First-principles data

According to r2SCAN, ZrTi2Ir (Ama2, no. 40) has a density of 9.253 g/cm³, a mean distance from Ti to its 14 nearest neighbours of 2.985 Å and a mean distance from Zr to its 14 nearest neighbours of 2.998 Å.
According to r2SCAN, In6Al2N4AsP3 (Cm, no. 8) has a density of 4.752 g/cm³, a mean distance to the nearest neighbour of 2.154 Å, a lattice constant a of 12.38 Å, a lattice constant b of 7.502 Å, a lattice constant c of 8.946 Å and a β of the conventional cell of 125.6 °.
At the r2SCAN level, Sn5SiC2 (Pm, no. 6) shows a density of 5.569 g/cm³, a mean distance to the nearest neighbour of 2.166 Å, a lattice constant a of 6.641 Å, a lattice constant b of 3.969 Å, a lattice constant c of 7.305 Å and a β of the conventional cell of 90.45 °.
At the HSE06+D3 level, H4Hg2N2BrCl (Pmm2) shows a density of 5.739 g/cm³, a mean distance to the nearest neighbour of 1.509 Å, a lattice constant a of 4.467 Å, a lattice constant b of 6.822 Å, a lattice constant c of 5.208 Å and a mean distance from Br to its 2 nearest neighbours of 2.385 Å.
At the r2SCAN level, LiMgCu12Al2 (Imm2, no. 44) shows a density of 7.236 g/cm³, a mean distance to the nearest neighbour of 2.542 Å, a lattice constant a of 5.152 Å, a lattice constant b of 8.447 Å, a lattice constant c of 8.940 Å and a mean distance from Mg to its 12 nearest neighbours of 2.612 Å.
At the r2SCAN level, La5NO2Se2S2 (C2/m, no. 12) shows a density of 5.806 g/cm³, a mean distance to the nearest neighbour of 2.595 Å, a lattice constant a of 16.14 Å, a lattice constant b of 4.128 Å, a lattice constant c of 16.84 Å and a β of the conventional cell of 101.1 °.
At the HSE06 level, Cs3La3TeS5 (Cm, no. 8) shows a density of 4.428 g/cm³, a mean distance to the nearest neighbour of 3.059 Å, a lattice constant a of 7.625 Å, a lattice constant b of 13.20 Å, a lattice constant c of 8.611 Å and a β of the conventional cell of 107.3 °.
According to r2SCAN, CsKIn2F6 (R3) has a density of 4.352 g/cm³, a mean distance to the nearest neighbour of 2.292 Å, a lattice constant a of 6.623 Å, a lattice constant c of 15.54 Å, a mean distance from K to its 6 nearest neighbours of 2.782 Å and a mean distance from Cs to its 6 nearest neighbours of 3.090 Å.